r²SCAN gives LaIrAl<sub>3</sub> (space group #107) a colour CIELAB (L*) of 79, a colour CIELAB (a*) of 0.00, a colour CIELAB (b*) of 8 and a colour CIELAB (C*) of 8. r²SCAN predicts that La<sub>2</sub>AgZn<sub>3</sub>In<sub>4</sub> (space group #115) has a colour CIELAB (L*) of 79, a colour CIELAB (a*) of 1, a colour CIELAB (b*) of 2 and a colour CIELAB (C*) of 2. r²SCAN predicts that Ca<sub>3</sub>Cu<sub>3</sub>Al<sub>8</sub> (space group #12) has a colour CIELAB (L*) of 83, a colour CIELAB (a*) of 1, a colour CIELAB (b*) of 0.00 and a colour CIELAB (C*) of 2. r²SCAN predicts that NbFe<sub>4</sub>Si<sub>2</sub> (space group #136) has a colour CIELAB (L*) of 80, a colour CIELAB (a*) of -2, a colour CIELAB (b*) of 3 and a colour CIELAB (C*) of 4. r²SCAN predicts that MnIr<sub>3</sub> (space group #139) has a colour CIELAB (L*) of 85, a colour CIELAB (a*) of 2, a colour CIELAB (b*) of -1 and a colour CIELAB (C*) of 2. r²SCAN predicts that Sc<sub>3</sub>RhIn<sub>2</sub> (space group #65) has a colour CIELAB (L*) of 74, a colour CIELAB (a*) of 2, a colour CIELAB (b*) of 0.00 and a colour CIELAB (C*) of 2. r²SCAN gives PtBe (space group #221) a colour CIELAB (L*) of 77, a colour CIELAB (a*) of 1, a colour CIELAB (b*) of 6 and a colour CIELAB (C*) of 6. r²SCAN predicts that Y<sub>6</sub>Pt<sub>2</sub>Zn (space group #71) has a colour CIELAB (L*) of 78, a colour CIELAB (a*) of 1, a colour CIELAB (b*) of 2 and a colour CIELAB (C*) of 2. r²SCAN gives ScTi<sub>2</sub>P (space group #63) a colour CIELAB (L*) of 73, a colour CIELAB (a*) of 5, a colour CIELAB (b*) of 2 and a colour CIELAB (C*) of 5. r²SCAN predicts that Ca4CuAl3 (space group Pmm2) has a colour CIELAB (L*) of 81, a colour CIELAB (a*) of 3, a colour CIELAB (b*) of 0.00 and a colour CIELAB (C*) of 3. r²SCAN predicts that MgZr<sub>2</sub>TaN<sub>4</sub> (space group #10) has a colour CIELAB (L*) of 87, a colour CIELAB (a*) of -10, a colour CIELAB (b*) of 45 and a colour CIELAB (C*) of 46. r²SCAN predicts that Sr<sub>2</sub>Pt<sub>2</sub>Al (space group #71) has a colour CIELAB (L*) of 78, a colour CIELAB (a*) of -3, a colour CIELAB (b*) of 9 and a colour CIELAB (C*) of 9.